Computed values

We ran RPBE//rev-vdW-DF2 on dissociation of adsorbed BHOC(CF3)(CHC(CF3)(O)) into adsorbed BOC(CF3)(CHC(CF3)(O)) and an adsorbed H atom on the (111) surface of Cu (remark: the top lies below the separated reactants or products) and found that its activation barrier relative to the adsorbed reactant is -0.28 eV.
We ran RPBE//rev-vdW-DF2 on CH3CHOH* dissociation to CH3CHO* + H* at the (0001) surface of cobalt and found that its activation barrier relative to the adsorbed reactant is 0.77 eV.